First-principles data

According to ωB97M-V//ωB97X-D3(BJ), gaseous BCl(NEt2) (name: chloro(diethylamido)boron) has a cation relaxation energy (E_relaxed − E_neutral geometry) of -1.62 eV and a change in anion energy upon geometry optimization from the neutral structure of -0.45 eV.
At the ωB97M-V//ωB97X-D3(BJ) level, gaseous SnF4(NH3) (name: amminetetrafluorotin) shows a ΔE for relaxation of the cation from the neutral geometry to a weakly bound fragment complex of -2.42 eV and a change in anion energy upon geometry optimization from the neutral structure of -1.01 eV.
At the ωB97M-V//ωB97X-D3(BJ) level, gaseous Si(NMe2)2(OH) (name: bis(dimethylamido)(hydroxo)silicon) shows a cation relaxation energy (E_relaxed − E_neutral geometry) of -1.58 eV and a change in anion energy upon geometry optimization from the neutral structure of -0.73 eV.
At the ωB97M-V//ωB97X-D3(BJ) level, gaseous Ni(MeCp)2 (name: bis(methylcyclopentadienyl)nickel) shows a cation relaxation energy (E_relaxed − E_neutral geometry) of -0.39 eV.
According to ωB97M-V//ωB97X-D3(BJ), gaseous Ir(MeCp)(chd) (name: (1,3-cyclohexadiene)(methylcyclopentadienyl)iridium) has a cation relaxation energy (E_relaxed − E_neutral geometry) of -0.55 eV.
According to ωB97M-V//ωB97X-D3(BJ), gaseous SiHF2Cl (name: chlorodifluorosilane) has a cation relaxation energy (E_relaxed − E_neutral geometry) of -0.55 eV.
At the ωB97M-V//ωB97X-D3(BJ) level, gaseous IrHF (name: fluorohydridoiridium) (remark: a ground state's spin is unsure) shows a cation relaxation energy (E_relaxed − E_neutral geometry) of -0.18 eV.
According to ωB97M-V//ωB97X-D3(BJ), gaseous acnac (name: the neutral radical of the 4-methylamino-3-penten-2-onato ligand) has an energy change of the cation on relaxation from the neutral geometry (with rearrangement) of -2.79 eV and a change in anion energy upon geometry optimization from the neutral structure of -0.45 eV.
According to ωB97M-V//ωB97X-D3(BJ), gaseous InMe2(NiPr2) (name: (diisopropylamido)dimethylindium) has a cation relaxation energy (E_relaxed − E_neutral geometry) of -0.61 eV.
According to ωB97M-V//ωB97X-D3(BJ), gaseous Mo(OH)3 (name: trihydroxomolybdenum) (remark: a ground state's spin is unsure) has a cation relaxation energy (E_relaxed − E_neutral geometry) of -0.88 eV.
According to ωB97M-V//ωB97X-D3(BJ), gaseous MoCp(CO)(NO) (name: carbonyl(cyclopentadienyl)(nitrosyl)molybdenum) has a cation relaxation energy (E_relaxed − E_neutral geometry) of -0.28 eV and a change in anion energy upon geometry optimization from the neutral structure of -0.33 eV.
At the ωB97M-V//ωB97X-D3(BJ) level, gaseous Se(tBu)Cl (name: (tert-butyl)chloroselenium) shows a cation relaxation energy (E_relaxed − E_neutral geometry) of -0.11 eV.